Task: estimate the MS-B86bl result for chalcopyrite CuGaSe$_2$ (at 2 GPa).
Answer: calculated band gap 0.5 eV
Experimentally, CuGaSe2 (I-42d) at ambient pressure has a band gap of 1.64 eV.